* a Si dangling bond (backed by two Ge and one Si) near the interface of HfO2/SiO2 on Si0.75Ge0.25(001) strained to Si, 0.6 Å into the Si0.75Ge0.25 from interface 4, the lower (001) face of Si0.75Ge0.25 against SiO2, total charge 0, reaction: Si• + HF → Si-F + H: r2SCAN+rVV10 (remark: one path at one site in one model; not checked against measurements) asymptotic reaction energy (separated reactants to separated products) 0.39 eV
* Si dangling bond with two Si and one O back bonds near the Si(001)/HfO2 interface, 0.6 Å into the Si from interface 2, the lower (001) face of Si against HfO2, total charge 0, reaction: Si• + HF → Si-F + H: HSE (remark: one path at one site in one model; not checked against measurements) asymptotic reaction energy (separated reactants to separated products) -0.21 eV